{"compound": "bare Si(100) in the p(2×2) buckled-dimer reconstruction", "system": "surface Si atom (bonded to 4 Si, and to Hf of the adsorbate; 1.5 Å below the adsorbate-free surface's top heavy atom) beside the adsorbed product of the step HfCp(NMe2)3 → Hf(C5H5)(NMe2)2* + NMe2*, coverage 0.85 per nm²", "method": "r²SCAN+rVV10", "remark": "the product may have lower forms", "shortest Si–Si bond [Å]": 2.36, "longest Si-Si bond distance [Å]": 2.39, "r(Si_surf–Hf_ads) [Å]": 3.25}